formula & case & functional & remark & result \\
\hline
amorphous Ga-Zn oxide (Ga:Zn = 1:2) & O atom (bonded to 1 Ga and 3 Zn at 1.84 to 2.14 Å), defect-free, quenched sample 6 & DFT-r2SCAN & such values missed their lab check; a learned potential made the glass & C_Q(¹⁷O) 2.45 MHz; η (EFG) 0.71 \\
amorphous Ga-Zn oxide (Ga:Zn = 1:1) & O atom (bonded to 1 Ga and 2 Zn; 3.71 Å from the defect) at an O vacancy holding two H (charge 0; as two H on metals; the missing O was bonded to 2 Ga and 1 Zn; nearest metals Ga at 1.8 Å, Ga at 2.1 Å, Zn at 2.1 Å, Ga at 3.5 Å and Zn at 3.7 Å) & HSE06 on r²SCAN geometries & such values missed their lab check; a learned potential made the glass & C_Q(¹⁷O) 4.53 MHz \\
amorphous InZnO_x (In/Zn = 5/1) & O atom (bonded to 2 In and 2 Zn; 2.72 Å from the defect) at an O vacancy holding one H (charge +1; as H on metal; the missing O was bonded to 2 In and 2 Zn; nearest metals Zn at 1.9 Å, In at 2.2 Å, In at 2.3 Å, Zn at 2.7 Å and In at 3.8 Å) & LAK on r²SCAN geometries & such values missed their lab check; a learned potential made the glass; the sign means little, as η is near 1 & C_Q(¹⁷O) 1.00 MHz \\
amorphous In-Ga-Zn oxide (In:Ga:Zn = 2:1:3) & O atom (bonded to 2 In and 1 Zn at 1.94 to 2.15 Å), defect-free, quenched sample 3 & DFT-r2SCAN & such values missed their lab check; a learned potential made the glass; the sign means little, as η is near 1 & C_Q(¹⁷O) 2.51 MHz; η (EFG) 0.90 \\
In-Ga-Zn oxide (amorphous, 3:2:1 metal atomic ratio) & O atom (bonded to 4 In; 3.95 Å from the defect) at an O vacancy holding one H (charge +1; as H on metal; the missing O was bonded to 4 In; nearest metals In at 2.0 Å, In at 2.2 Å, In at 2.2 Å, In at 2.3 Å and Ga at 3.3 Å) & LAK on r²SCAN geometries & such values missed their lab check; a learned potential made the glass & C_Q(¹⁷O) 2.39 MHz \\
In-Ga-Zn oxide (amorphous, 4:1:1 metal atomic ratio) & O atom (neighbours In at 2.04 Å (which has 4 O), In at 2.07 Å (5 O), In at 2.15 Å (5 O); 2.82 Å from the defect) at interstitial H (charge -1; as H on metal; nearest metals Zn at 1.7 Å, In at 1.8 Å, Ga at 2.8 Å, In at 3.3 Å and In at 3.4 Å) & DFT-r2SCAN & such values missed their lab check; a learned potential made the glass; usually not the lowest form at this charge & C_Q(¹⁷O) 5.18 MHz; η (EFG) 0.43 \\
amorphous InGaO_x (In/Ga = 2/1) & O atom (bonded to 3 In; 3.61 Å from the defect) at an O vacancy with one H 4.4 Å away (charge +1; as H on metal; the missing O was bonded to 1 In and 2 Ga; the metals nearest to the vacant site are Ga at 2.1 Å, Ga at 2.5 Å, In at 2.7 Å, In at 3.1 Å and Ga at 3.2 Å) & HSE06 on r²SCAN geometries & such values missed their lab check; a learned potential made the glass & C_Q(¹⁷O) 4.55 MHz \\
amorphous InGaO_x (In/Ga = 1/5) & O atom (bonded to 3 Ga; 2.72 Å from the defect) at an O vacancy (charge +2; the missing O was bonded to 3 Ga; nearest metals Ga at 1.6 Å, Ga at 2.4 Å, Ga at 3.1 Å, In at 3.3 Å and Ga at 3.6 Å) & HSE06 on r²SCAN geometries & such values missed their lab check; a learned potential made the glass; includes a lasting rearrangement of the glass & C_Q(¹⁷O) 5.73 MHz \\
amorphous GaZnO_x (Ga/Zn = 5/1) & O atom (bonded to 3 Ga; to 2 Ga without the defect; 3.96 Å from the defect) at interstitial H (charge -1; as a hydroxyl; nearest metals Ga at 2.2 Å, Zn at 2.5 Å, Ga at 2.5 Å, Ga at 2.7 Å and Ga at 3.1 Å) & LAK on r²SCAN geometries & such values missed their lab check; a learned potential made the glass; metals trap two of the electrons; includes a lasting rearrangement of the glass & C_Q(¹⁷O) 4.82 MHz \\
glassy Ga$_{2}$O$_{3}$ & O atom (bonded to 3 Ga; 2.77 Å from the defect) at an O vacancy holding one H (charge -1; as H on metal; the missing O was bonded to 3 Ga; nearest metals Ga at 1.6 Å, Ga at 1.9 Å, Ga at 2.1 Å, Ga at 3.2 Å and Ga at 3.4 Å) & DFT-r2SCAN & such values missed their lab check; a learned potential made the glass; metals trap two of the electrons & C_Q(¹⁷O) 6.29 MHz; η (EFG) 0.29 \\
amorphous InZnO_x (In/Zn = 1/1) & O atom (bonded to 2 In and 2 Zn; 2.82 Å from the defect) at an O vacancy (charge 0; the missing O was bonded to 1 In and 3 Zn; nearest metals In at 1.5 Å, Zn at 1.9 Å, Zn at 2.2 Å, Zn at 2.9 Å and Zn at 3.3 Å) & DFT-r2SCAN & such values missed their lab check; a learned potential made the glass & C_Q(¹⁷O) -1.27 MHz; η (EFG) 0.89 \\
InGaZnO$_{4}$ (amorphous, low density, 5.53 g/cm³) & O atom (bonded to 1 In, 1 Ga and 2 Zn; to 1 Ga and 2 Zn without the defect; 2.86 Å from the defect) at an O vacancy (charge +2; the missing O was bonded to 1 In, 1 Ga and 2 Zn; nearest metals Zn at 1.5 Å, Ga at 2.3 Å, In at 2.4 Å, Ga at 3.2 Å and Zn at 3.3 Å) & DFT-r2SCAN & such values missed their lab check; a learned potential made the glass & C_Q(¹⁷O) 5.75 MHz; η (EFG) 0.62 \\
In-Ga-Zn oxide (amorphous, 2:3:1 metal atomic ratio) & O atom (bonded to 2 In, 1 Ga and 1 Zn at 1.84 to 2.48 Å), defect-free quenched configuration #7 & HSE06 on r²SCAN geometries & such values missed their lab check; a learned potential made the glass & C_Q(¹⁷O) -2.06 MHz \\
In-Ga-Zn oxide (amorphous, 1:2:1 metal atomic ratio) & O atom (bonded to 2 Ga and 1 Zn at 1.82 to 1.98 Å), defect-free quenched configuration #6 & DFT-r2SCAN & such values missed their lab check; a learned potential made the glass & C_Q(¹⁷O) 5.94 MHz; η (EFG) 0.34 \\
amorphous In-Ga-Zn oxide (In:Ga:Zn = 5:1:6) & O atom (bonded to 1 In, 1 Ga and 1 Zn; 3.92 Å from the defect) at an O vacancy (charge 0; the missing O was bonded to 2 In and 2 Zn; nearest metals In at 1.7 Å, Zn at 1.7 Å, In at 2.4 Å, Zn at 2.7 Å and Zn at 3.1 Å) & LAK on r²SCAN geometries & such values missed their lab check; a learned potential made the glass & C_Q(¹⁷O) 4.59 MHz \\
In-Ga-Zn oxide (amorphous, 3:1:1 metal atomic ratio) & O atom (bonded to 4 In; 3.69 Å from the defect) at an O vacancy (charge +2; the missing O was bonded to 4 In; nearest metals In at 2.2 Å, In at 2.6 Å, In at 2.7 Å, In at 3.1 Å and In at 3.6 Å) & HSE06 on r²SCAN geometries & such values missed their lab check; a learned potential made the glass & C_Q(¹⁷O) -1.80 MHz \\
amorphous GaZnO_x (Ga/Zn = 1/5) & O atom (bonded to 1 Ga and 2 Zn; 2.57 Å from the defect) at interstitial H (charge -1; as H on metal; nearest metals Zn at 1.6 Å, Zn at 1.6 Å, Zn at 2.8 Å, Zn at 2.9 Å and Zn at 3.2 Å) & HSE06 on r²SCAN geometries & such values missed their lab check; a learned potential made the glass; usually not the lowest form at this charge; includes a lasting rearrangement of the glass & C_Q(¹⁷O) 4.93 MHz \\
amorphous InGaO_x (In/Ga = 1/1) & O atom (bonded to 2 In and 1 Ga; 2.42 Å from the defect) at interstitial H (charge -1; as a hydroxyl; nearest metals Ga at 2.3 Å, Ga at 2.6 Å, In at 2.6 Å, In at 2.9 Å and Ga at 3.1 Å) & HSE06 on r²SCAN geometries & such values missed their lab check; a learned potential made the glass; metals trap two of the electrons, and in HSE06 such forms are almost never as stable as charge +1; includes a lasting rearrangement of the glass & C_Q(¹⁷O) 5.34 MHz \\
amorphous In-Zn oxide (In:Zn = 1:2) & O atom (bonded to 2 In and 2 Zn; 3.48 Å from the defect) at an O vacancy (charge +2; the missing O was bonded to 1 In and 3 Zn; nearest metals Zn at 2.5 Å, In at 2.8 Å, Zn at 2.9 Å, Zn at 3.0 Å and Zn at 3.1 Å) & HSE06 on r²SCAN geometries & such values missed their lab check; a learned potential made the glass & C_Q(¹⁷O) -3.03 MHz \\
In-Ga-Zn oxide (amorphous, 1:3:6 metal atomic ratio) & O atom (bonded to 1 In, 1 Ga and 2 Zn; 3.52 Å from the defect) at interstitial H (charge -1; as a hydroxyl; nearest metals Ga at 2.3 Å, Zn at 2.3 Å, Zn at 2.6 Å, Zn at 2.7 Å and Zn at 2.8 Å) & HSE06 on r²SCAN geometries & such values missed their lab check; a learned potential made the glass; metals trap two of the electrons, and in HSE06 such forms are almost never as stable as charge +1 & C_Q(¹⁷O) 1.59 MHz \\
In-Ga-Zn oxide (amorphous, 1:3:2 metal atomic ratio) & O atom (bonded to 1 In and 2 Ga; 2.75 Å from the defect) at an O vacancy (charge 0; the missing O was bonded to 2 Ga and 2 Zn; nearest metals Zn at 1.5 Å, Ga at 1.5 Å, Zn at 2.3 Å, Ga at 2.3 Å and Ga at 3.5 Å) & DFT-r2SCAN & such values missed their lab check; a learned potential made the glass & C_Q(¹⁷O) 4.88 MHz; η (EFG) 0.57 \\
amorphous In-Zn oxide (In:Zn = 1:3) & O atom (bonded to 1 In and 3 Zn at 1.95 to 2.14 Å), defect-free, quenched sample 7 & HSE06 on r²SCAN geometries & such values missed their lab check; a learned potential made the glass & C_Q(¹⁷O) 1.81 MHz \\
In-Ga-Zn oxide (amorphous, 2:1:2 metal atomic ratio) & O atom (bonded to 1 In, 1 Ga and 1 Zn; 3.58 Å from the defect) at interstitial H (charge -1; as a hydroxyl; nearest metals In at 2.6 Å, In at 2.7 Å, Ga at 2.7 Å, In at 2.8 Å and In at 3.0 Å) & DFT-r2SCAN & such values missed their lab check; a learned potential made the glass; it may ionize in a larger cell; metals trap two of the electrons, and in HSE06 such forms are almost never as stable as charge +1; includes a lasting rearrangement of the glass & C_Q(¹⁷O) 6.03 MHz; η (EFG) 0.66 \\
amorphous InGaO_x (In/Ga = 1/2) & O atom (bonded to 1 In and 2 Ga; 2.94 Å from the defect) at interstitial H (charge -1; as H on metal; nearest metals In at 1.8 Å, In at 1.9 Å, Ga at 2.6 Å, Ga at 3.0 Å and Ga at 3.1 Å) & LAK on r²SCAN geometries & such values missed their lab check; a learned potential made the glass; usually not the lowest form at this charge; includes a lasting rearrangement of the glass & C_Q(¹⁷O) 5.26 MHz \\
amorphous InZnO_x (In/Zn = 1/5) & O atom (bonded to 4 Zn; 3.19 Å from the defect) at interstitial H (charge -1; as a hydroxyl; nearest metals Zn at 2.4 Å, Zn at 2.6 Å, Zn at 2.7 Å, Zn at 2.9 Å and Zn at 3.0 Å) & HSE06 on r²SCAN geometries & such values missed their lab check; a learned potential made the glass; it may ionize in a larger cell; metals trap two of the electrons, and in HSE06 such forms are almost never as stable as charge +1 & C_Q(¹⁷O) 1.84 MHz \\
amorphous GaZnO_x (Ga/Zn = 2/1) & O atom (bonded to 2 Ga and 2 Zn; 3.88 Å from the defect) at interstitial H (charge -1; as a hydroxyl; nearest metals Ga at 2.4 Å, Zn at 2.5 Å, Zn at 2.7 Å, Ga at 3.2 Å and Ga at 3.2 Å) & DFT-r2SCAN & such values missed their lab check; a learned potential made the glass; metals trap two of the electrons & C_Q(¹⁷O) -3.50 MHz; η (EFG) 0.67 \\